According to PBEsol+DMFT, Nb2V3Al (R-3m) has a largest persistent d-electron local moment in the paramagnet of 0.248 μB, a highest instantaneous on-site magnetic moment of the d electrons of 1.889 μB and a quasiparticle mass enhancement of 1.246.
According to DD-RSH-CAM, In2SSe2 (Cm) has a calculated E_gap of 1.45 eV.
According to PBEsol, Li₄BaAs₂ (lithium barium arsenide) (R-3m) has a softest optical mode frequency at q = 0 (negative if unstable) of 77.27 cm^-1.
At the HSE06 level, intermetallic Sc₃Ni₂Zn (P4/mmm) (biaxial ε∥ = -1.2%, (100) plane) (remark: without LO-TO splitting) shows an ω_max(Γ) of 277 cm^-1.
At the PBEsol level, BaYAuTe₃ (barium yttrium gold telluride) (P2₁/m) (at the lattice parameters of BaScAuTe₃) shows a calculated E_gap of 0.00 eV.
At the LDA level, Se4O9 (R-3) (-2% biaxial strain in the (0001) plane) shows a strain energy per atom of 6.634 meV/atom and a mean in-plane normal stress in the tension-positive convention of -4.639 GPa.
According to MACE-MPA-0 (machine-learned potential), MgAg₂SiTe₄ (I-42m) (biaxial ε∥ = -2%, (100) plane) has a softest optical mode frequency at q = 0 (negative if unstable) of 33.58 cm^-1.
According to r²SCAN+SOC, ordered Sn₀.₃₇₅Ge₀.₃₇₅Si₀.₂₅ (P3m1) has a mean density of states in a window of roughly ±0.2 eV centred on EF of 0.029 states/eV per atom.
At the PBEsol level, Cs₂HfSe₃ (cesium hafnium selenide) (Cmcm) shows a GH of 8.61 GPa, an aggregate Young's modulus Y (VRH) of 22.79 GPa, a Voigt-Reuss-Hill Poisson ratio ν_VRH of 0.324, a polycrystalline longitudinal elastic wave velocity vl of 2.509 km/s and a polycrystalline transverse sound velocity of 1.280 km/s.
According to HSEsol+SOC, Ca₂PdAgP₂ (calcium palladium silver phosphide) (P-6m2) has a mean density of states in a window of roughly ±0.2 eV centred on EF of 0.160 states/eV per atom.
At the PET-OMat-S (machine-learned potential) level, Ba4Sn2SeS7 (P1) (remark: without LO-TO splitting) shows an ω_max(Γ) of 346 cm^-1.
At the PBEsol level, intermetallic CaMgAu₂ (P4/mmm) shows a B0 of 71 GPa.
At the PET-OMAD-S (machine-learned potential) level, ordered BaYAgSTe₀.₅Se₁.₅ (Cm) shows a polycrystalline transverse sound velocity of 2.189 km/s and a Debye temperature derived from elastic moduli of 245.6 K.
According to PET-MAD-S 1.6 (machine-learned potential), Ga₇N₅As₂ (R3m) (remark: without LO-TO splitting) has an ω_max(Γ) of 715 cm^-1.
According to vdW-DF3-opt2, intermetallic CaZrGa (P4/nmm) has a volume per atom of 24.9 Å³ per atom.
According to r2SCAN, intermetallic NbVAl₂ (I4/mmm) (remark: without LO-TO splitting) has an ω_max(Γ) of 351 cm^-1.
According to BLYP, K2HfH6 (P-62m) has a static relative permittivity of 7.8.
At the HSE06 level, InGa₆P₇ (indium gallium phosphide) (R3m) (biaxial ε∥ = -1%, (0001) plane) (remark: without LO-TO splitting) shows an ω_max(Γ) of 401 cm^-1.
According to MACE-MPA-0 (machine-learned potential), ordered GaSb₀.₂As₀.₈ (I-4) has a C44 of 43.08 GPa, a Voigt-Reuss-Hill Poisson ratio ν_VRH of 0.279, a Vickers hardness (empirical model) of 4.401 GPa, a polycrystalline longitudinal elastic wave velocity vl of 4.293 km/s, a polycrystalline transverse sound velocity of 2.377 km/s and a Debye temperature derived from elastic moduli of 270.4 K.
At the HSE12s level, CuCd2GaSe4 (I-4) (on the lattice of CuCd2GaS4) shows a calculated lowest direct band-gap energy E_dir of 1.905 eV.
At the SOGGA level, Li2BeZnSb2 (P-4m2) (remark: doubtful) shows a static relative permittivity of 16.6.
According to PET-MAD-S 1.6 (machine-learned potential), HgZn2S2Te (Imm2) has a volume per atom of 24.4 Å³ per atom.
At the PBEsol level, GaPO₄ (I-4) (ε_[110] = +0.5%, uniaxial) shows a strain energy per atom of 0.005 meV/atom and a uniaxial stress (+ tensile, − compressive) of 0.178 GPa.
At the PET-MAD-S 1.6 (machine-learned potential) level, intermetallic NbMoPt₆Zn₄ (I4/mmm) shows an E_f of -0.59 eV atom⁻¹.